Calculated properties

Compound & Symmetry & Functional & Result \\
\hline
TiIrP & #62 & r2SCAN & shortest Ir–P bond length 2.32 Å; shortest Ti–P bond length 2.56 Å \\
BaSr2Pd9 & #166 & r2SCAN & nearest-neighbour Pd–Pd distance 2.74 Å; shortest Sr–Pd bond length 3.14 Å; shortest Ba–Pd bond length 3.19 Å \\
HfCr2Al5 & #139 & r2SCAN & shortest Cr–Al bond length 2.63 Å; shortest Hf–Al bond length 2.85 Å \\
Li2CeCl6 & P-31c & r2SCAN+rVV10 & shortest Li–Cl bond length 2.57 Å; shortest Ce–Cl bond length 2.63 Å \\
V6CrAl2 & #164 & r2SCAN & shortest V–Cr bond length 2.44 Å; nearest-neighbour V–V distance 2.52 Å; shortest V–Al bond length 2.61 Å \\
CsSb2F11 & #14 & r2SCAN & shortest Sb–F bond length 1.87 Å; shortest Cs–F bond length 3.06 Å \\
BaY2AgAu2In3 & Amm2 & r2SCAN & shortest Ag–In bond length 2.77 Å; shortest Au–In bond length 2.83 Å; shortest Y–Au bond length 3.05 Å; shortest Ba–Au bond length 3.29 Å \\
Rb2Cu(SO4)2·6H2O & P21/c & r2SCAN+U & shortest H–O bond length 0.98 Å; shortest S–O bond length 1.47 Å; shortest Cu–O bond length 1.95 Å; shortest Rb–O bond length 2.93 Å \\
Ag3TeF8 & #21 & r2SCAN & shortest Te–F bond length 2.07 Å; shortest Ag–F bond length 2.11 Å \\
Co4As3S5 & #146 & r2SCAN & nearest-neighbour S–S distance 2.18 Å; shortest Co–S bond length 2.27 Å; shortest As–S bond length 2.28 Å \\
Yb2ScTaO6 & #14 & r2SCAN & shortest Ta–O bond length 2.01 Å; shortest Sc–O bond length 2.10 Å; shortest Yb–O bond length 2.31 Å \\
V5Si4 & #92 & r2SCAN & shortest V–Si bond length 2.36 Å \\
RuIr5 & Cmmm & r2SCAN & nearest-neighbour Ir–Ir distance 2.69 Å; shortest Ru–Ir bond length 2.69 Å \\
C7H5CuN3O2 & #62 & r2SCAN+rVV10 & shortest C–H bond length 1.08 Å; nearest-neighbour N–N distance 1.14 Å; shortest C–O bond length 1.26 Å; nearest-neighbour C–C distance 1.39 Å; shortest Cu–O bond length 1.92 Å \\
CoGaTeO6 & #15 & r2SCAN+U & shortest Te–O bond length 1.92 Å; shortest Ga–O bond length 1.97 Å; shortest Co–O bond length 2.03 Å \\
Sr2Cu3AlGe4 & P-4m2 & r2SCAN & shortest Cu–Ge bond length 2.49 Å; shortest Al–Ge bond length 2.57 Å; shortest Sr–Cu bond length 3.21 Å \\
SrCaPd2Sn4 & #38 & r2SCAN & shortest Pd–Sn bond length 2.77 Å; shortest Ca–Pd bond length 3.14 Å; shortest Sr–Pd bond length 3.15 Å \\
Ba5In4Te4Se7 & Imm2 & r2SCAN+rVV10 & shortest In–Se bond length 2.54 Å; shortest In–Te bond length 2.81 Å; shortest Ba–Se bond length 3.21 Å \\
TiCuAl & #63 & r2SCAN & shortest Cu–Al bond length 2.56 Å; shortest Ti–Cu bond length 2.57 Å \\
Sc5Mg4Hf & #123 & r2SCAN & shortest Sc–Hf bond length 3.15 Å; shortest Sc–Mg bond length 3.18 Å \\
Li2TlLaO4 & #121 & r2SCAN & shortest Li–O bond length 2.01 Å; shortest Tl–O bond length 2.16 Å; shortest La–O bond length 2.38 Å \\
V2Ru3Si2 & R3m & r2SCAN & shortest V–Ru bond length 2.39 Å; shortest Ru–Si bond length 2.43 Å \\
SmIrIn2 & #63 & r2SCAN & shortest Ir–In bond length 2.78 Å; shortest Sm–Ir bond length 2.98 Å \\
LaCu2InSi & #129 & r2SCAN & shortest Cu–Si bond length 2.34 Å; shortest Cu–In bond length 2.71 Å; shortest La–Cu bond length 3.16 Å \\
YFeRu & Imma & r2SCAN & nearest-neighbour Fe–Fe distance 2.61 Å; shortest Fe–Ru bond length 2.63 Å; shortest Y–Fe bond length 3.07 Å \\
HgP2H4 & #9 & r2SCAN & shortest P–H bond length 1.42 Å; shortest Hg–H bond length 3.07 Å \\
Au3Bi & #194 & r2SCAN & nearest-neighbour Au–Au distance 2.86 Å; shortest Au–Bi bond length 3.03 Å \\
Pd8AuZn2 & #12 & r2SCAN & shortest Pd–Zn bond length 2.63 Å; shortest Pd–Au bond length 2.73 Å \\
CsK2OCl & #123 & r2SCAN+rVV10 & shortest K–O bond length 2.57 Å; shortest Cs–O bond length 2.85 Å; shortest Cs–Cl bond length 3.63 Å \\
Sr3NiInO6 & #15 & r2SCAN+U & shortest Ni–O bond length 1.92 Å; shortest In–O bond length 2.15 Å; shortest Sr–O bond length 2.48 Å \\
YbYCl6 & #5 & r2SCAN+rVV10 & shortest Yb–Cl bond length 2.60 Å; shortest Y–Cl bond length 2.64 Å \\
Ba6Rh5O16 & #64 & r2SCAN & shortest Rh–O bond length 1.94 Å; shortest Ba–O bond length 2.58 Å \\